DFT results

HISS + transition-state theory with r²SCAN prefactors gives vacant O site in amorphous In–Zn oxide (In:Zn = 1:2) (structure 1, 156 atoms per cell) (remark: a learned potential made the glass; not checked against measurements) a log10 of the defect diffusion coefficient in cm²/s for charge state +2 at 200 °C of -15.2, a log10 of the defect diffusion coefficient in cm²/s for charge state +2 at 300 °C of -12.7 and a log10 of the defect diffusion coefficient in cm²/s for charge state +2 at 400 °C of -10.9.

HSE06 + transition-state theory with r²SCAN prefactors predicts that interstitial H in non-crystalline In-Ga oxide of metal ratio In:Ga = 1:5 (structure 2, 180 atoms per cell) (remark: a learned potential made the glass; the activation energy is too high, to judge by measurements) has a base-10 logarithm of the defect diffusivity in cm²/s at 100 °C, Fermi energy at the conduction band edge, with trapping at charge -1 of -18.9, a base-10 logarithm of the defect diffusivity in cm²/s at 200 °C, Fermi energy at the conduction band edge, with trapping at charge -1 of -15.3, a base-10 logarithm of the defect diffusivity in cm²/s at 300 °C, Fermi energy at the conduction band edge, with trapping at charge -1 of -12.9 and a base-10 logarithm of the defect diffusivity in cm²/s at 400 °C, Fermi energy at the conduction band edge, with trapping at charge -1 of -11.2.

HISS + transition-state theory with r²SCAN prefactors gives interstitial H in non-crystalline Sn-Zn oxide of metal ratio Sn:Zn = 1:1 (structure 3, 155 atoms per cell) (remark: a learned potential made the glass; the activation energy is too high, to judge by measurements on In-Ga-Zn oxides) a base-10 logarithm of the defect diffusivity in cm²/s at 100 °C, Fermi energy at the conduction band edge, with trapping at charge -1 of -19.0, a base-10 logarithm of the defect diffusivity in cm²/s at 200 °C, Fermi energy at the conduction band edge, with trapping at charge -1 of -15.3, a base-10 logarithm of the defect diffusivity in cm²/s at 300 °C, Fermi energy at the conduction band edge, with trapping at charge -1 of -12.8 and a base-10 logarithm of the defect diffusivity in cm²/s at 400 °C, Fermi energy at the conduction band edge, with trapping at charge -1 of -11.1.

HSE06 (relaxed in HSE06) + transition-state theory with r²SCAN prefactors gives oxygen vacancy in amorphous In$_{2}$O$_{3}$ (mean across samples) (remark: a learned potential made the glass; not checked against measurements; some of HISS's saddles weren't converged) a base-10 logarithm of the defect diffusivity in cm²/s at 100 °C, Fermi energy at the conduction band edge, with trapping at charge 0 of -17.3 and a base-10 logarithm of the defect diffusivity in cm²/s at 200 °C, Fermi energy at the conduction band edge, with trapping at charge 0 of -13.8.

HSE06 + transition-state theory with r²SCAN prefactors gives interstitial H in non-crystalline In-Sn oxide of metal ratio In:Sn = 5:1 (structure 5, 155 atoms per cell) (remark: a learned potential made the glass; the activation energy is too high, to judge by measurements on In-Ga-Zn oxides) a log10 of the defect diffusion coefficient in cm²/s for charge state +1 at 100 °C of -18.6, a log10 of the defect diffusion coefficient in cm²/s for charge state +1 at 200 °C of -15.1, a log10 of the defect diffusion coefficient in cm²/s for charge state +1 at 300 °C of -12.8 and a log10 of the defect diffusion coefficient in cm²/s for charge state +1 at 400 °C of -11.3.